Relaxed structures from a DFT study of interstitial H near the interface of amorphous Al2O3 on monolayer WSe2

They can include metastable forms and reference structures, such as a clean host or a free molecule. Learned potentials proposed many of the starting structures, and made any amorphous part.

A periodic cell (Al64H9O100Se32W16, charge +1), relaxed in HSE06+D3(BJ):
221
Lattice="13.1978 0 0 0 11.4296 0 0 0 19.3007" pbc="T T T"
Se 4.019 6.683 1.535
Se 2.354 9.566 1.545
Se 5.669 9.567 1.527
Se 0.72 0.985 1.603
Se 4.011 0.996 1.555
Se 7.327 1.003 1.562
Se 10.62 1 1.609
Se 2.355 3.841 1.572
Se 5.671 3.839 1.57
Se 8.964 3.857 1.614
Se 12.249 3.877 1.647
Se 0.701 6.705 1.587
Se 7.332 6.689 1.555
Se 10.617 6.723 1.614
Se 8.979 9.569 1.56
Se 12.257 9.578 1.581
W 2.381 0.034 3.217
W 5.666 0.041 3.197
W 8.956 0.036 3.228
W 4.012 2.895 3.221
W 7.312 2.893 3.239
W 2.379 5.748 3.213
W 5.668 5.753 3.209
W 0.718 8.621 3.22
W 4.019 8.598 3.172
W 7.31 8.608 3.188
W 10.614 8.626 3.243
W 12.27 0.037 3.253
W 0.726 2.899 3.254
W 10.604 2.899 3.271
W 8.962 5.761 3.251
W 12.26 5.772 3.272
Se 4.025 6.711 4.849
Se 2.398 9.544 4.842
Se 5.649 9.556 4.825
Se 0.74 0.984 4.884
Se 4.029 0.985 4.867
Se 7.298 0.98 4.876
Se 10.599 0.973 4.902
Se 8.944 3.85 4.909
Se 2.38 3.855 4.891
Se 5.655 3.853 4.877
Se 12.269 3.853 4.917
Se 0.746 6.718 4.871
Se 7.297 6.725 4.868
Se 10.603 6.732 4.908
Se 8.93 9.553 4.858
Se 12.274 9.564 4.894
H 1.689 10.961 7.022
H 1.383 7.323 7.066
H 9.597 6.191 7.334
O 12.33 0.533 7.702
H 7.413 8.513 7.693
O 6.921 9.341 7.783
O 9.678 10.203 7.81
O 1.452 10.468 7.811
O 9.48 5.418 7.886
Al 10.609 0.328 8.032
O 1.39 2.208 7.975
O 1.32 7.501 8.018
O 6.843 6.095 8.124
O 9.1 1.09 8.196
O 4.203 7.464 8.165
O 6.609 0.467 8.314
O 11.663 3.203 8.313
O 7.089 3.38 8.274
O 4.26 1.902 8.397
O 12.039 5.963 8.385
O 12.104 8.901 8.415
Al 7.997 10.854 8.379
Al 12.952 2.128 8.455
O 4.362 4.673 8.51
Al 5.298 8.904 8.501
Al 5.382 3.246 8.624
O 4.219 10.287 8.591
Al 12.978 10.495 8.581
Al 7.968 4.95 8.733
Al 10.92 4.696 8.797
Al 12.873 7.336 8.78
Al 5.337 6.239 8.867
Al 5.046 0.392 8.98
Al 2.605 1.979 9.114
Al 8.281 2.319 9.055
Al 2.71 7.306 9.096
Al 10.53 9.386 9.112
Al 2.431 10.289 9.328
O 9.352 3.683 9.495
O 11.317 10.982 9.655
O 5.94 8.009 9.844
O 2.703 0.447 10.049
O 2.382 5.855 10.029
O 9.689 8.19 9.992
O 0.703 10.086 10.031
O 8.261 10.449 10.117
Al 3.622 4.539 10.19
O 2.861 8.716 10.177
O 13.097 1.719 10.257
O 2.461 3.151 10.487
O 5.337 3.307 10.458
O 0.201 7.397 10.506
O 7.775 1.761 10.613
O 7.682 5.028 10.583
O 4.957 5.787 10.631
O 5.094 0.598 10.725
O 10.613 5.513 10.683
Al 11.914 0.643 11.09
Al 9.264 4.396 11.209
Al 1.025 5.955 11.223
Al 8.501 8.985 11.223
O 0.048 4.448 11.25
Al 8.565 0.256 11.421
Al 6.173 4.667 11.397
Al 10.589 7.247 11.364
Al 13.185 9.146 11.365
Al 6.183 1.772 11.481
Al 0.831 2.79 11.495
Al 5.778 7.684 11.498
O 10.242 0.988 11.597
Al 3.542 0.553 11.699
O 11.479 8.801 11.718
Al 2.989 8.791 11.939
O 9.007 7.473 12.148
O 10.46 3.48 12.179
Al 11.717 4.763 12.165
O 6.875 8.904 12.18
O 12.594 10.806 12.223
O 4.258 7.698 12.416
O 9.2 10.152 12.38
O 7.062 0.477 12.496
O 1.333 8.842 12.545
O 3.723 10.316 12.469
O 1.9 0.794 12.604
O 6.493 3.298 12.605
O 6.344 6.266 12.585
O 12.673 1.848 12.709
O 1.854 6.062 12.731
O 11.619 6.486 12.67
O 4.222 1.825 12.823
O 4.149 4.642 13.124
O 8.636 5.044 13.11
Al 10.852 9.989 13.072
Al 10.467 1.9 13.172
O 1.564 3.282 13.216
Al 7.986 6.673 13.264
Al 4.718 6.282 13.393
Al 0.365 0.307 13.466
Al 2.409 4.752 13.703
O 8.699 2.196 13.758
O 12.288 4.392 13.804
Al 5.095 3.095 13.898
Al 7.828 3.724 13.882
Al 7.145 9.469 13.867
O 10.834 0.13 13.995
Al 2.665 1.747 13.976
Al 7.507 0.929 14.102
Al 13.077 2.877 14.194
Al 3.988 10.254 14.229
Al 11.783 7.077 14.293
Al 1.213 8.84 14.309
O 10.961 8.692 14.4
O 7.639 7.844 14.564
O 0.471 10.391 14.696
O 7.969 10.799 14.715
O 11.183 2.376 14.815
O 6.428 4.288 14.83
O 2.914 8.946 14.848
O 5.604 9.853 14.751
O 0.929 1.585 14.882
O 6.144 1.772 14.867
O 0.212 7.535 14.946
O 3.348 0.29 14.957
O 3.595 2.973 14.969
O 4.667 6.59 15.036
Al 11.216 4.161 15.265
O 11.029 5.962 15.444
O 2.252 5.183 15.476
Al 10.756 0.638 15.703
O 9.431 4.129 15.878
O 12.902 3.6 16.018
H 5.353 7.553 15.97
Al 10.595 8.931 16.169
O 9.038 1.232 16.279
Al 3.675 5.974 16.28
Al 7.652 7.749 16.432
O 12.341 0.53 16.531
Al 6.463 4.657 16.542
Al 0.229 10.513 16.538
O 10.052 10.528 16.455
Al 8.334 10.966 16.488
Al 6.05 1.678 16.645
Al 0.937 4.707 16.645
Al 9.601 5.873 16.642
O 9.468 7.66 16.625
Al 5.895 9.854 16.641
Al 3.27 0.283 16.735
Al 3.516 3.21 16.71
O 5.822 8.012 16.714
Al 3.041 8.762 16.696
Al 0.491 1.821 16.758
O 7.668 5.937 16.782
Al 0.223 7.71 16.789
O 12.184 8.985 16.916
O 6.603 0.103 17.009
Al 8.92 2.812 16.98
O 4.651 4.593 16.963
O 1.352 9.108 16.958
O 7.629 9.429 17.01
O 4.103 10.159 17.068
O 1.567 0.359 17.154
O 4.323 1.697 17.191
O 7.101 3.065 17.182
O 1.844 3.231 17.241
O 3.159 7.194 17.312
O 0.293 6.107 17.397
O 10.403 5.389 18.127
O 10.156 2.807 18.204
H 11.282 5.759 18.239
O 12.727 2.239 18.337
H 11.724 2.332 18.268
H 10.341 3.76 18.393
H 13.025 2.924 18.946

A periodic cell (Al64H9O100Se32W16, charge -1), relaxed in HSE06+D3(BJ):
221
Lattice="13.1978 0 0 0 11.4296 0 0 0 19.3007" pbc="T T T"
Se 4.013 6.733 1.535
Se 7.326 6.738 1.544
Se 2.356 9.616 1.542
Se 5.664 9.617 1.524
Se 8.973 9.615 1.548
Se 0.727 1.034 1.592
Se 4.01 1.046 1.552
Se 10.617 1.044 1.59
Se 7.322 1.05 1.552
Se 2.357 3.888 1.567
Se 5.666 3.886 1.56
Se 8.962 3.907 1.592
Se 12.257 3.921 1.623
Se 0.704 6.752 1.577
Se 10.614 6.767 1.588
Se 12.259 9.622 1.566
W 2.379 0.081 3.216
W 5.666 0.09 3.194
W 8.955 0.085 3.214
W 12.269 0.086 3.234
W 0.725 2.946 3.245
W 4.011 2.944 3.219
W 7.313 2.943 3.225
W 10.605 2.947 3.247
W 2.373 5.793 3.211
W 5.668 5.799 3.202
W 8.962 5.81 3.233
W 4.016 8.649 3.173
W 0.718 8.668 3.211
W 7.307 8.655 3.181
W 10.613 8.669 3.225
W 12.257 5.818 3.251
Se 4.023 6.757 4.845
Se 2.391 9.593 4.845
Se 5.652 9.606 4.825
Se 8.933 9.602 4.845
Se 0.732 1.031 4.875
Se 4.028 1.033 4.866
Se 7.303 1.032 4.867
Se 10.601 1.026 4.881
Se 2.376 3.901 4.889
Se 5.661 3.902 4.87
Se 8.948 3.898 4.892
Se 12.263 3.901 4.901
Se 0.734 6.763 4.864
Se 7.3 6.77 4.86
Se 10.602 6.776 4.893
Se 12.269 9.613 4.878
H 1.48 7.517 7.08
H 1.707 11.237 7.233
H 9.575 6.233 7.456
O 12.341 0.553 7.706
H 7.431 8.42 7.767
O 6.961 9.268 7.781
O 9.721 10.211 7.8
O 1.427 2.144 7.937
O 9.484 5.412 7.936
O 1.497 10.531 7.851
O 1.383 7.588 8.037
Al 10.636 0.332 8.098
O 6.889 6.089 8.144
O 9.118 1.092 8.187
O 4.247 7.458 8.174
O 6.602 0.367 8.266
O 7.098 3.348 8.303
O 12.051 6.005 8.346
O 4.3 1.882 8.412
O 11.723 3.245 8.352
O 12.164 8.931 8.372
Al 8.021 10.814 8.375
Al 12.991 2.134 8.474
O 4.421 4.675 8.523
Al 5.34 8.886 8.546
O 4.236 10.247 8.64
Al 13.019 10.531 8.627
Al 5.403 3.239 8.7
Al 10.952 4.731 8.841
Al 7.968 4.924 8.812
Al 12.915 7.361 8.76
Al 5.387 6.24 8.905
Al 5.068 0.362 9.003
Al 2.631 1.957 9.112
Al 8.312 2.309 9.081
Al 2.764 7.286 9.123
Al 10.59 9.382 9.088
Al 2.467 10.235 9.402
O 9.351 3.676 9.521
O 11.367 10.971 9.666
O 2.352 5.779 9.894
O 5.984 7.987 9.874
O 9.772 8.164 9.932
O 2.73 0.426 10.054
O 0.747 10.028 10.052
O 8.297 10.416 10.095
O 13.168 1.669 10.231
Al 3.643 4.538 10.205
O 2.92 8.64 10.274
O 2.487 3.132 10.447
O 5.295 3.329 10.512
O 0.201 7.358 10.486
O 7.77 1.679 10.584
O 7.614 4.957 10.646
O 4.942 5.856 10.642
O 5.112 0.587 10.744
O 10.65 5.47 10.657
Al 1.045 5.893 11.147
Al 11.96 0.678 11.163
Al 9.244 4.392 11.242
Al 8.534 8.946 11.186
O 0.073 4.387 11.276
Al 10.681 7.202 11.322
Al 8.599 0.214 11.437
Al 0.026 9.131 11.401
Al 6.224 1.74 11.516
Al 0.911 2.707 11.542
Al 5.772 7.61 11.536
O 10.254 0.955 11.6
Al 6.04 4.676 11.579
Al 3.54 0.557 11.706
O 11.531 8.748 11.724
O 9.077 7.421 12.028
Al 3.029 8.633 12.077
O 6.899 8.889 12.129
O 10.444 3.442 12.167
Al 11.74 4.663 12.187
O 9.25 10.104 12.332
O 12.624 10.77 12.255
O 7.089 0.425 12.508
O 1.838 0.98 12.538
O 2.023 6.138 12.52
O 3.619 10.323 12.491
O 12.544 1.788 12.631
O 6.612 3.211 12.607
O 6.46 6.281 12.619
O 1.333 8.815 12.585
O 11.654 6.398 12.683
O 4.412 7.719 12.656
O 4.26 1.842 12.817
O 4.534 4.685 12.994
Al 10.88 9.948 13.047
O 1.782 3.414 13.095
O 8.728 5.032 13.108
Al 10.586 1.869 13.204
Al 8.102 6.668 13.182
Al 0.294 0.464 13.496
O 8.738 2.127 13.741
O 12.22 4.207 13.835
Al 2.651 5.064 13.755
Al 5.046 6.314 13.807
Al 7.05 9.448 13.823
Al 2.72 1.937 13.892
Al 5.199 3.116 13.892
Al 7.953 3.683 13.879
O 10.804 0.036 14.019
Al 7.524 0.907 14.123
Al 11.788 7.016 14.307
Al 1.158 8.923 14.321
Al 3.888 10.354 14.25
Al 0.49 3.528 14.408
O 7.844 7.91 14.404
O 10.963 8.639 14.376
O 5.479 9.801 14.746
O 0.467 10.502 14.722
O 7.874 10.732 14.697
O 0.87 1.817 14.85
O 6.535 4.189 14.811
O 3.607 6.183 14.801
O 3.254 0.459 14.883
O 6.114 1.691 14.873
O 3.649 3.209 14.942
O 2.829 9.054 14.891
O 10.968 2.251 14.987
O 0.185 7.602 14.971
O 1.407 4.89 15.063
Al 11.187 3.993 15.302
O 5.942 6.641 15.449
O 11.072 5.862 15.453
Al 10.545 0.571 15.696
O 9.37 4.1 15.853
Al 10.535 8.908 16.114
O 12.8 3.575 16.25
Al 7.597 7.521 16.151
O 8.803 1.127 16.276
Al 4.348 6.578 16.361
O 12.145 0.431 16.525
Al 6.515 4.763 16.466
O 9.441 7.614 16.537
O 9.829 10.424 16.499
Al 8.093 10.78 16.469
Al 6.006 1.64 16.648
Al 0.124 1.789 16.616
Al 0.159 10.531 16.551
Al 3.104 0.551 16.659
Al 3.614 3.535 16.713
Al 0.88 4.817 16.738
Al 9.659 5.834 16.671
Al 3.028 8.852 16.724
Al 5.567 9.793 16.651
Al 0.173 7.773 16.795
O 7.227 9.129 16.811
Al 8.814 2.754 16.914
O 7.803 5.877 16.938
H 2.711 7.049 16.931
O 12.125 9.04 16.886
O 4.778 4.884 17.021
O 3.867 10.456 17.024
O 1.388 0.525 17.089
O 4.27 1.887 17.132
O 4.67 8.214 17.05
O 1.319 9.14 17.075
O 6.459 11.419 17.059
O 7.029 3.061 17.166
O 2.058 3.723 17.414
O 0.208 6.216 17.49
O 10.52 5.346 18.127
H 11.441 5.637 18.119
O 10.038 2.756 18.168
H 11.589 2.264 18.293
H 10.272 3.702 18.331
O 12.588 2.117 18.367
H 12.924 2.88 18.85

A periodic cell (Al64H8O100Se32W16), relaxed in r2SCAN+rVV10:
220
Lattice="13.1978 0 0 0 11.4296 0 0 0 19.3007" pbc="T T T"
Se 4.089 6.823 1.45
Se 5.739 9.705 1.438
Se 0.798 1.121 1.525
Se 4.08 1.132 1.473
Se 7.398 1.139 1.471
Se 10.694 1.13 1.523
Se 2.426 3.982 1.49
Se 5.74 3.978 1.481
Se 9.035 3.994 1.521
Se 0.778 6.846 1.501
Se 7.401 6.829 1.464
Se 10.69 6.855 1.513
Se 2.427 9.704 1.465
Se 9.049 9.705 1.469
Se 12.333 9.714 1.495
Se 12.325 4.015 1.559
W 5.739 0.178 3.124
W 2.45 5.888 3.146
W 5.74 5.891 3.136
W 4.094 8.737 3.104
W 7.381 8.746 3.113
W 2.452 0.172 3.155
W 9.028 0.174 3.153
W 12.343 0.174 3.183
W 0.796 3.035 3.187
W 4.085 3.033 3.151
W 7.384 3.03 3.162
W 10.676 3.034 3.193
W 9.035 5.898 3.171
W 12.332 5.91 3.195
W 0.79 8.757 3.153
W 10.686 8.758 3.166
Se 0.806 1.121 4.839
Se 4.104 1.124 4.814
Se 7.372 1.119 4.817
Se 10.67 1.113 4.844
Se 2.451 3.991 4.836
Se 5.731 3.991 4.819
Se 9.016 3.987 4.845
Se 4.1 6.849 4.796
Se 0.812 6.853 4.819
Se 7.373 6.862 4.808
Se 10.674 6.863 4.849
Se 2.47 9.681 4.791
Se 5.726 9.697 4.77
Se 9.003 9.692 4.795
Se 12.34 9.699 4.838
Se 12.336 3.991 4.86
H 1.691 10.968 7.048
H 1.45 7.355 7.11
H 9.615 6.205 7.371
O 12.331 0.489 7.703
H 7.425 8.449 7.672
O 6.935 9.288 7.723
O 9.686 10.157 7.824
O 1.454 10.426 7.81
O 9.494 5.41 7.896
O 1.398 2.155 7.976
Al 10.611 0.285 8.07
O 6.851 6.084 8.101
O 1.362 7.466 8.072
O 9.1 1.061 8.172
O 4.234 7.434 8.23
O 6.595 0.409 8.259
O 11.665 3.167 8.31
O 7.089 3.361 8.277
O 4.26 1.856 8.404
O 12.066 5.917 8.398
O 12.109 8.846 8.433
Al 7.986 10.799 8.361
Al 12.957 2.088 8.463
O 4.342 4.612 8.513
Al 5.341 8.877 8.536
Al 5.382 3.196 8.641
O 4.22 10.242 8.59
Al 12.98 10.448 8.591
Al 7.976 4.939 8.743
Al 10.926 4.665 8.822
Al 5.322 6.137 8.81
Al 12.9 7.288 8.817
Al 5.053 0.345 8.98
Al 8.302 2.301 9.044
Al 2.608 1.941 9.134
Al 10.527 9.33 9.137
Al 2.74 7.268 9.177
Al 2.437 10.247 9.339
O 9.364 3.659 9.497
O 11.318 10.937 9.668
O 6.059 8.112 9.903
O 9.654 8.147 10.006
O 0.705 10.036 10.041
O 2.7 0.403 10.065
O 2.422 5.813 10.111
O 8.211 10.419 10.105
O 2.876 8.699 10.219
O 13.103 1.681 10.266
Al 3.665 4.486 10.27
O 2.466 3.102 10.513
O 5.317 3.304 10.477
O 0.236 7.352 10.54
O 7.764 1.734 10.583
O 7.687 5.007 10.581
O 5.017 5.8 10.586
O 5.099 0.581 10.723
O 10.608 5.486 10.691
Al 11.912 0.611 11.105
Al 9.25 4.366 11.242
Al 8.436 8.96 11.243
O 0.057 4.413 11.275
Al 1.051 5.915 11.298
Al 8.559 0.227 11.411
Al 6.192 4.654 11.445
Al 10.556 7.218 11.388
Al 13.189 9.108 11.393
Al 6.196 1.754 11.502
Al 0.845 2.746 11.527
Al 5.783 7.658 11.509
O 10.239 0.982 11.578
Al 3.551 0.518 11.718
O 11.48 8.757 11.722
Al 2.989 8.775 11.986
O 10.463 3.451 12.193
Al 11.717 4.738 12.177
O 8.979 7.456 12.186
O 12.594 10.773 12.234
O 6.85 8.873 12.284
O 9.234 10.14 12.318
O 4.246 7.655 12.4
O 7.063 0.457 12.483
O 3.722 10.296 12.524
O 1.885 0.779 12.612
O 6.523 3.265 12.621
O 6.338 6.223 12.591
O 1.326 8.808 12.584
O 12.659 1.821 12.733
O 11.599 6.457 12.69
O 4.225 1.785 12.841
O 1.852 6.02 12.824
O 4.16 4.591 13.021
O 8.641 5.019 13.115
Al 10.828 9.94 13.088
Al 10.458 1.859 13.178
O 1.564 3.26 13.254
Al 7.96 6.64 13.307
Al 4.696 6.242 13.384
Al 0.352 0.272 13.495
O 8.701 2.14 13.75
O 12.27 4.366 13.823
Al 2.463 4.707 13.79
Al 5.141 3.064 13.898
O 10.813 0.088 14.004
Al 2.667 1.727 13.992
Al 7.034 9.349 14.01
Al 7.5 0.873 14.102
Al 7.955 3.722 14.055
Al 13.082 2.863 14.216
Al 11.738 7.037 14.324
Al 3.954 10.221 14.301
O 10.9 8.647 14.43
Al 1.188 8.787 14.358
O 7.542 7.723 14.653
O 0.433 10.348 14.721
O 7.932 10.721 14.698
O 11.144 2.341 14.839
O 0.908 1.553 14.91
O 6.125 1.698 14.884
O 6.426 4.23 14.865
O 2.882 8.906 14.896
O 5.534 9.791 14.871
O 3.303 0.275 14.997
O 3.597 2.998 14.95
O 4.611 6.498 15.007
O 0.169 7.483 14.986
Al 11.172 4.117 15.262
O 10.918 5.903 15.426
O 2.272 5.132 15.569
Al 10.699 0.586 15.718
O 9.251 4.055 15.743
O 12.869 3.578 16.035
O 8.945 1.174 16.237
Al 10.503 8.868 16.219
Al 3.745 6.041 16.369
O 9.992 10.489 16.485
Al 8.25 10.897 16.485
O 12.284 0.494 16.55
Al 6.393 4.6 16.586
Al 9.496 5.852 16.63
Al 7.407 7.649 16.555
Al 0.174 10.471 16.569
Al 5.981 1.595 16.662
Al 3.462 3.238 16.702
Al 0.914 4.691 16.677
O 9.361 7.61 16.679
Al 3.202 0.265 16.784
Al 0.444 1.793 16.78
Al 0.2 7.67 16.84
Al 3.034 8.703 16.759
Al 5.797 9.708 16.806
Al 8.816 2.748 16.938
O 7.611 5.841 16.879
O 12.121 8.926 16.943
O 4.622 4.582 17.038
O 5.652 7.941 17.003
O 1.311 9.088 16.982
O 7.581 9.363 16.983
O 6.534 0.03 17.08
O 1.496 0.332 17.2
O 4.253 1.697 17.189
O 7.025 2.992 17.214
O 4.005 10.152 17.163
O 1.793 3.183 17.274
O 0.154 6.046 17.43
O 2.92 7.12 17.374
O 10.41 5.288 18.035
H 11.321 5.626 18.046
O 10.101 2.769 18.11
H 11.644 2.295 18.225
O 12.651 2.217 18.341
H 10.307 3.732 18.288
H 12.916 2.982 18.875
